With HSE06, we obtain for F_{Se} in 2H-WSe2 a distance from the F atom to its nearest neighbour, W (charge 0) of 2.15 Å, a displacement of the F atom from the lattice site (charge 0) of 0.50 Å, a distance from the F atom to its nearest neighbour, W (charge -1) of 2.18 Å and a displacement of the F atom from the lattice site (charge -1) of 0.57 Å.